With DFT-PBEsol, we obtain for BaSrTiNbO₆ (F4̄3m) (remark: doubtful: the k-mesh, or the interpolation on it, may be too coarse) a near-Fermi-level density of states (DOS, window half-width ≈ 0.4 eV) of 0.192 states/eV per atom. With DFT-HSE06, we obtain for Sb substituting for Co in L12 TaCo3 (Pm-3m) (1 in 24) a near-Fermi-level density of states (DOS, window half-width ≈ 0.4 eV) of 0.374 states/eV per atom. With DFT-r2SCAN, we obtain for a neutral vacancy on the Bi sublattice (V_Bi) in Sr₂BiF₂ (I4/mmm) (25-site supercell) a near-Fermi-level density of states (DOS, window half-width ≈ 0.4 eV) of 0.213 states/eV per atom. With DFT-HSE06, we obtain for La₂PdCu₃Zn₄ (P4̄m2) (remark: doubtful: it relaxed to a cell whose proportions differ from the given one's by over 8%) a near-Fermi-level density of states (DOS, window half-width ≈ 0.4 eV) of 0.532 states/eV per atom. With DFT-PBEsol, we obtain for Br substituting for Se (site 2 of 2) in La8GeSe4S3 (R-3m) (12.5% Br) a near-Fermi-level density of states (DOS, window half-width ≈ 0.4 eV) of 0.507 states/eV per atom. With DFT-HSE06, we obtain for a neutral vacancy on the N sublattice (V_N) in ZrTiN (C2/m) (36-site supercell) a near-Fermi-level density of states (DOS, window half-width ≈ 0.4 eV) of 0.498 states/eV per atom. With r²SCAN+SOC, we obtain for Pd-site Zn (Zn_Pd) in Sc₄PdNi₂Cu (R3̄m) (substituted fraction x = 1/4) a near-Fermi-level density of states (DOS, window half-width ≈ 0.4 eV) of 0.654 states/eV per atom. With DFT-HSE06, we obtain for Mg₂Pd₅P₂ (P4/mmm) a near-Fermi-level density of states (DOS, window half-width ≈ 0.4 eV) of 0.180 states/eV per atom. Calculations on Au-site Ni (Ni_Au) (8-fold site) in Sr₃Au₉Ag₂ (C2/m) (substituted fraction x = 1/18) with DFT-r2SCAN yield a near-Fermi-level density of states (DOS, window half-width ≈ 0.4 eV) of 0.317 states/eV per atom. With MS-PBEl, we obtain for Zr at a substitutional site (Zr_Pd) in palladium (Fm3̄m) (substituted fraction x = 1/27) a near-Fermi-level density of states (DOS, window half-width ≈ 0.4 eV) of 1.402 states/eV per atom. Calculations on Sc₂PdPt₈Bi (I4/mmm) (distant dopant pair) with HISS yield a near-Fermi-level density of states (DOS, window half-width ≈ 0.4 eV) of 0.380 states/eV per atom. With DFT (LDA), we obtain for Co-site Fe (Fe_Co) (site 5 of 5) in Ru₂Rh₃Co₅ (P3m1) (dopant: Fe, 20%) a near-Fermi-level density of states (DOS, window half-width ≈ 0.4 eV) of 1.282 states/eV per atom, a spin polarization around the Fermi energy of -0.92 %, a total spin moment ms of the cell of 5.988 Bohr magnetons and a largest single-site spin moment (m_max) of 1.543 Bohr magnetons. Calculations on Ti₃S₅Te (P3m1) with vdW-DF-cx yield a near-Fermi-level density of states (DOS, window half-width ≈ 0.4 eV) of 0.402 states/eV per atom. With DFT-PBEsol, we obtain for Fe substituting for Cu (site 1 of 3) in La2NiCu3Si4 (P-4m2) (1 in 9) a near-Fermi-level density of states (DOS, window half-width ≈ 0.4 eV) of 0.437 states/eV per atom, a spin polarization around the Fermi energy of -0.59 %, a total spin moment ms of the cell of 0.753 Bohr magnetons and a largest single-site spin moment (m_max) of 0.736 Bohr magnetons. Calculations on a neutral vacancy on the Rh sublattice (V_Rh) in ScRhNi₂B (P4/mmm) (30-site supercell) with HSE12 yield a near-Fermi-level density of states (DOS, window half-width ≈ 0.4 eV) of 0.287 states/eV per atom. With HISS, we obtain for Zn substituting for Ga (site 1 of 2) in Sr2AgGa3 (Fmmm) (1 in 18) a near-Fermi-level density of states (DOS, window half-width ≈ 0.4 eV) of 0.447 states/eV per atom. With BEEF-vdW, we obtain for a neutral vacancy on the Sc sublattice (V_Sc) in C15 ScCo₂ (24-site supercell) a near-Fermi-level density of states (DOS, window half-width ≈ 0.4 eV) of 1.165 states/eV per atom, a spin polarization around the Fermi energy of -55.63 %, a total spin moment ms of the cell of 16.58 Bohr magnetons and a largest single-site spin moment (m_max) of 1.439 Bohr magnetons. With DFT-HSE06, we obtain for a neutral vacancy on the As sublattice (V_As) in BaHfAs₂ (R3̄m) (28-site supercell) a near-Fermi-level density of states (DOS, window half-width ≈ 0.4 eV) of 0.289 states/eV per atom. With DFT-HSE06, we obtain for TiTaNi2Si2 (Amm2) a near-Fermi-level density of states (DOS, window half-width ≈ 0.4 eV) of 0.430 states/eV per atom. Calculations on Si-site Pb (Pb_Si) (next to 4 Hf and 4 Si) in C49 hafnium disilicide (Cmcm) (dopant: Pb, 25%) with TM yield a near-Fermi-level density of states (DOS, window half-width ≈ 0.4 eV) of 0.303 states/eV per atom. Calculations on Ni-site Co (Co_Ni) (next to 3 Ge) in La₂Ni₂GeSi (P6̄m2) (substituted fraction x = 1/8) with DFT-r2SCAN yield a near-Fermi-level density of states (DOS, window half-width ≈ 0.4 eV) of 0.893 states/eV per atom. With optB88-vdW, we obtain for vanadium-site Ta (Ta_V) (site 2 of 2) in NbV₄B₆ (Cmmm) (substituted fraction x = 1/16) a near-Fermi-level density of states (DOS, window half-width ≈ 0.4 eV) of 0.359 states/eV per atom. With r²SCAN+D3(BJ), we obtain for ZrPt₂Se₃Te₃ (Cm) a near-Fermi-level density of states (DOS, window half-width ≈ 0.4 eV) of 0.251 states/eV per atom. Calculations on a neutral Ir vacancy (8-fold site) in MgIr2Sn2 (Pmmn) (30-atom cell) with r²SCAN+SOC yield a near-Fermi-level density of states (DOS, window half-width ≈ 0.4 eV) of 0.355 states/eV per atom.